Computed values

Task: estimate the GGA-PBEsol result for Zr_In in rhombohedral GaInZnO4 (R3m, #160) (ordered cell, defect charge +1) (remark: its small supercell probably lowers the symmetry).
Answer: smallest eigenvalue of the on-site force-constant matrix of Zr 11.3 eV/Å², intermediate principal on-site spring constant k_mid of zirconium 21.0 eV/Å² and Zr self-force constant along the stiffest principal axis 21.0 eV/Å²

Q: What does LAK on r2SCAN geometries give for an O atom (bonded to 1 Ga and 3 Zn; 2.96 Å from the defect) at interstitial H (charge -1; as H on metal; nearest metals Ga at 1.6 Å, In at 2.2 Å, Zn at 3.2 Å, Zn at 3.3 Å and Zn at 3.3 Å) in amorphous InGaZnO_x (In/Ga/Zn molar ratio 3/1/2) (remark: such values missed their lab check; a learned potential made the glass; usually not the lowest form at this charge; the sign means little, as η is near 1)?
A: The ¹⁷O C_Q is -3.63 MHz.

Task: estimate the transition-state theory with Eckart tunneling on ωB97M-V//ωB97X-D3(BJ) (ωB97X-V for some structures) result for the gas-phase oxidative addition NiCl2 + NH3 → NiH(NH2)Cl2 (remark: this method missed its lab check on rates; needs a change of spin, so may be far slower; may be far slower at low pressure; the pair may be trapped as a complex).
Answer: log10 k (k in cm³ molecule⁻¹ s⁻¹, 100 °C, singlet path, high-pressure limit) -44.0, log10 k (k in cm³ molecule⁻¹ s⁻¹, 200 °C, singlet path, high-pressure limit) -37.4, log10 k (k in cm³ molecule⁻¹ s⁻¹, 300 °C, singlet path, high-pressure limit) -33.0 and log10 k (k in cm³ molecule⁻¹ s⁻¹, 400 °C, singlet path, high-pressure limit) -29.9

Q: What does HSEsol give for Pt_Si in quartz (SiO2) (P3221, #154) (most favourable atomic arrangement for each defect charge) (remark: not checked against measurements)?
A: The relaxation volume of the defect with charge 0 is 28.3 Å^3.

Task: estimate the GGA-PBEsol result for hexagonal Co (P63/mmc, #194) (under uniaxial compression along [10-10], all other stress components relaxed).
Answer: stiffness of the softest long-wavelength acoustic mode at 8% compressive strain 18.9 GPa

Q: What does LAK on r2SCAN geometries give for a Zn atom (bonded to 4 O; 3.77 Å from the defect) (the higher in coupling of 2 such) at an O vacancy (charge 0; the missing O was bonded to 4 Zn; nearest metals Zn at 1.6 Å, Zn at 1.7 Å, Zn at 1.7 Å, Zn at 1.9 Å and Zn at 3.7 Å) in amorphous gallium zinc oxide with an atomic Ga:Zn ratio of 1:5 (remark: such values missed their lab check; a learned potential made the glass; the sign means little, as η is near 1)?
A: The ⁶⁷Zn quadrupole coupling C_Q (eQV_zz/h) is 25.1 MHz.

Q: What does rev-vdW-DF2 give for the reaction CHCHCHCHCCHO* → CCHCHCHCCHO* + H* on Ir(211)?
A: The C-H bond length in the transition state (breaking bond) is 1.41 Å, the rigid-slab imaginary frequency at the first-order saddle point, given as a positive number is 627 1/cm, the q_Bader(ads) at the TS is -0.65 e and the ZPE correction to the forward barrier is -0.12 eV.

Task: estimate the HSE06 result for the (Pd_Si–H_i) defect complex in diamond cubic Si (charge 0, spin 1/2, about C1 symmetry, nucleus: Si with 3 Si at 2.33 to 2.37 Å, 1 Pd at 2.41 Å and 1 H at 2.57 Å, with the most spin) (remark: the isotropic part lacks core polarization).
Answer: ²⁹Si a_iso -153 MHz and anisotropic HF interaction constant b for ²⁹Si (defined by A∥ = a + 2b) -30.0 MHz

Task: estimate the PBE0-D3(BJ)//ωB97X-D3(BJ) result for the prereaction complex for the addition RuOF4(g) + CH3OH(g) → Ru(CH3O)(OH)F4(g) (singlet spin state) (remark: not checked against measurements).
Answer: enthalpy at 298 K with respect to the infinitely separated reactants -39.1 kJ/mol

Task: estimate the PBE0-D3(BJ)//ωB97X-D3(BJ) result for electron-attachment-induced C6H6 loss from gas-phase Mo(C6H6)(CO)3 giving Mo(CO)3⁻ (remark: not checked against measurements).
Answer: minimum energy thermochemically required for the reaction at 0 K 1.28 eV

Q: What does PBE0-D3(BJ)//ωB97X-D3(BJ) give for the gas-phase ion-pair formation e⁻ + InMe2(OH) → InMe(OH)⁺ + CH3⁻ + e⁻ (remark: not checked against measurements)?
A: The minimum energy thermochemically required for the reaction at 0 K is 9.26 eV.

Q: What does B3LYP-D4/C-PCM with no outer waters give for the [ScCl(OH)(H2O)4]⁺ cation in water (octahedral, spin multiplicity 1)?
A: The d(O–H) of the most positively charged hydrogen is 0.971 Å, the zero-point vibrational energy is 284.8 kJ/mol and the CN(Sc) is 6.